| formula | symmetry | theory | result |
|---|---|---|---|
| Na2Cd3Br8 | C2/m | r²SCAN+rVV10 shifted to the HSE06 gap | optical absorption edge at 1 μm⁻¹ (direct transitions only) 4.20 eV; computed onset energy in excess of the band gap Eg 0.17 eV; optical absorption edge at 10 μm⁻¹ (direct transitions only) 5.01 eV; coefficient of direct absorption for 589 nm light 0.00 per μm; ideal solar cell efficiency for a 0.5 μm thick absorber with direct absorption only 0.0 % |
| Ru2Pt3 | R-3m | r2SCAN | interband ε2 at 0.5 eV 187; interband ε2 at 0.75 eV 108; interband ε2 at 1 eV 74; interband ε2 at 1.25 eV 61; interband ε2 at 1.5 eV 59; interband ε2 at 2 eV 28 |